[r2SCAN+rVV10] rucklidgeite (PbBi2Te4): volume = 35 Å³/atom
[r²SCAN] MgIn2Se4 [I-4]: D_calc = 4.68 g/cm3, energy relative to competing phases = 6 meV/atom, crystal binding energy relative to isolated atoms = 3.30 eV per atom
[r²SCAN] Gd2ScC2I(0001) slab [P-3m1], another termination (remark: may be polar): surface energy γ = 1.0 J/m^2
[r²SCAN] monoclinic ScOF [P21/c], (11-1) surface: surface energy γ = 0.9 J/m^2
[r2SCAN-D4] Rh2(difluoroterephthalate)(fumarate)(dabco) at −1% strain: binding energy E_b of adsorbed CF4 = 25.5 kJ/mol, D_calc = 1.13 g/cm3, diameter of the largest sphere that fits in the pores = 7.18 Å, restricting pore diameter = 5.5 Å
[GGA-PBE] intermetallic LaIr2Sn2(100) slab [P4/nmm]: surface energy γ = 0.9 J/m^2
[r²SCAN] half-Heusler YNiSb: D_calc = 7.05 g/cm3, energy relative to competing phases = -57 meV/atom, crystal binding energy relative to isolated atoms = 4.76 eV per atom
[GGA-PBE] BaLa5Sb3 [I4/mmm], (001) surface: surface energy γ = 0.2 J/m^2